Crystal	Symmetry	System	Functional	ΔE_sub [eV]
Mg₃ZnO₄	C2/c	Na_{Mg} center (site 2 of 2), 1/12 substitution	r²SCAN	4.31